{"formula": "GaN", "case": "cadmium-fluorine pair (Cd_Ga–F_N), charge 0, spin 1/2, about C1 symmetry, nucleus: F with 2 Ga at 1.96 Å and 1 Cd at 2.36 Å, part of the defect, 2.48 Å from the atom with the most spin", "xc": "PBEsol on HSE06 geometries", "remark": "this charge is never the stable one", "net spin within the atom's Voronoi cell [electrons]": 0.114}
{"formula": "4H-SiC", "sg": "P63mc", "case": "B on Si's site next to S on C's site, 4H polytype, charge 0, spin 1/2, on the hexagonal site of C and the hexagonal site of Si, about Cs symmetry, nucleus: Si with 3 C at 1.83 to 1.84 Å and 1 S at 2.23 Å, with the most spin", "xc": "PBEsol on HSE06 geometries", "remark": "the cell is far too small for this state; sensitive to the k-mesh", "net spin within the atom's Voronoi cell [electrons]": 0.100}
{"formula": "ferroelectric orthorhombic HfO₂", "case": "carbon-silicon pair (C_O–Si_Hf), charge +1, spin 1/2, on the O site with 4 Hf at a mean 2.18 Å, about C1 symmetry, nucleus: Hf with 6 O at 1.99 to 2.28 Å and 1 C at 2.35 Å, 2.35 Å from the atom with the most spin", "xc": "r2SCAN on HSE06 geometries", "remark": "the electron may be partly the host's own", "net spin within the atom's Voronoi cell [electrons]": -0.004}
{"formula": "GaP", "case": "silicon-silicon pair (Si_Ga–Si_Ga), charge +1, spin 1/2, about C2v symmetry, nucleus: P with 4 Ga at 2.34 to 2.36 Å, 5.9 Å from the atom with the most spin, mean of 2 alike", "xc": "HSE", "net spin within the atom's Voronoi cell [electrons]": 0.021, "site-projected net spin of s character (PAW sphere) [electrons]": 0.004, "p-orbital spin population in the atom's PAW sphere [electrons]": 0.005, "integrated d spin density inside the atomic PAW sphere [electrons]": 0.002}
{"formula": "α-Al2O3", "sg": "R-3c", "case": "F on O's site next to Y on Al's site, charge 0, spin 1/2, about C1 symmetry, nucleus: F with 2 Al at 1.72 to 1.86 Å and 1 Y at 2.12 Å, part of the defect, 2.12 Å from the atom with the most spin", "xc": "PBEsol on HSE06 geometries", "remark": "this charge is never the stable one", "net spin within the atom's Voronoi cell [electrons]": 0.108}
{"formula": "zinc-blende GaAs", "sg": "F-43m", "case": "interstitial Co, charge +1, spin 1, about Td symmetry, nucleus: Ga with 4 As at 2.41 to 2.49 Å and 1 Co at 2.57 Å, 2.57 Å from the atom with the most spin, mean of 4 alike", "xc": "HSE", "net spin within the atom's Voronoi cell [electrons]": 0.001, "p-orbital spin population in the atom's PAW sphere [electrons]": 0.005, "integrated d spin density inside the atomic PAW sphere [electrons]": -0.004}
{"formula": "m-ZrO₂", "case": "titanium-vacancy pair (Ti_Zr–V_O), charge 0, spin 1, on the O site with 3 Zr at a mean 2.09 Å, about C1 symmetry, nucleus: Zr with 6 O at 2.03 to 2.26 Å, 3.39 Å from the atom with the most spin", "xc": "HSE", "net spin within the atom's Voronoi cell [electrons]": 0.198, "site-projected net spin of s character (PAW sphere) [electrons]": 0.015, "p-orbital spin population in the atom's PAW sphere [electrons]": 0.004, "integrated d spin density inside the atomic PAW sphere [electrons]": 0.086, "f-orbital spin population in the atom's PAW sphere [electrons]": 0.001}
{"formula": "tetragonal rutile SnO₂", "case": "gallium-antimony pair (Ga_Sn–Sb_Sn), charge +1, spin 1/2, about Cs symmetry, nucleus: Sn with 6 O at 2.00 to 2.18 Å, 2.18 Å from the atom with the most spin", "xc": "HSE", "net spin within the atom's Voronoi cell [electrons]": -0.006, "site-projected net spin of s character (PAW sphere) [electrons]": -0.003, "p-orbital spin population in the atom's PAW sphere [electrons]": -0.006, "integrated d spin density inside the atomic PAW sphere [electrons]": -0.003, "f-orbital spin population in the atom's PAW sphere [electrons]": 0.001}
{"formula": "ZnO", "case": "sulfur-vacancy pair (S_O–V_Zn), charge +1, spin 1/2, about C1 symmetry, nucleus: Zn with 4 O at 1.94 to 1.98 Å, 3.57 Å from the atom with the most spin", "xc": "PBEsol on HSE06 geometries", "net spin within the atom's Voronoi cell [electrons]": 0.011}
{"formula": "alpha-quartz SiO2", "sg": "P3221", "case": "B on Si's site next to Hf on Si's site, charge 0, spin 1/2, about C1 symmetry, nucleus: Si with 4 O at 1.60 to 1.65 Å, 3.02 Å from the atom with the most spin", "xc": "DD-PBE0 on HSE06 geometries", "net spin within the atom's Voronoi cell [electrons]": -0.002}
{"formula": "Si", "case": "gold-iron pair (Au_Si–Feᵢ), charge 0, spin 3/2, about Cs symmetry, nucleus: Si with 3 Si at 2.33 to 2.34 Å, 1 Au at 2.42 Å and 1 Fe at 2.91 Å, 2.91 Å from the atom with the most spin", "xc": "r2SCAN on HSE06 geometries", "net spin within the atom's Voronoi cell [electrons]": 0.060}
{"formula": "HfZrO₄", "sg": "#7", "case": "aluminum-tungsten pair (Al_Zr–W_Hf), polar orthorhombic phase, Hf and Zr in alternate (001) planes, charge +2, spin 1/2, about C1 symmetry, nucleus: W with 7 O at 1.83 to 2.20 Å, part of the defect, 3.27 Å from the atom with the most spin", "xc": "DD-PBE0 on HSE06 geometries", "net spin within the atom's Voronoi cell [electrons]": -0.002}
{"formula": "HfSiO₄", "sg": "#141", "case": "silicon-yttrium pair (Si_Hf–Y_Hf), charge 0, spin 1/2, about Cs symmetry, nucleus: Y with 8 O at 2.20 to 2.50 Å, part of the defect, 2.5 Å from the atom with the most spin", "xc": "PBEsol on HSE06 geometries", "remark": "a lower, rearranged state exists", "net spin within the atom's Voronoi cell [electrons]": -0.004}
{"formula": "zinc-blende InP", "sg": "F-43m", "case": "P on In's site next to a vacancy of In, charge 0, spin 1/2, about Cs symmetry, nucleus: P with 4 P at 2.18 to 2.27 Å, part of the defect, 6.6 Å from the atom with the most spin", "xc": "HSE", "remark": "a lower, rearranged state exists", "net spin within the atom's Voronoi cell [electrons]": 0.000}
{"formula": "zinc-blende SiGe", "sg": "F-43m", "case": "interstitial Cr, an ordered alloy, charge +1, spin 5/2, about Td symmetry, nucleus: Si with 4 Ge at 2.40 Å, 4.62 Å from the atom with the most spin, mean of 12 alike", "xc": "r2SCAN on HSE06 geometries", "net spin within the atom's Voronoi cell [electrons]": 0.008}
{"formula": "sinoite (Si₂N₂O)", "case": "fluorine-nitrogen pair (F_O–N_O), charge +1, spin 1/2, about Cs symmetry, nucleus: Si with 3 N at 1.68 Å and 1 F at 1.78 Å, 3.17 Å from the atom with the most spin, mean of 2 alike", "xc": "PBEsol on HSE06 geometries", "net spin within the atom's Voronoi cell [electrons]": 0.002}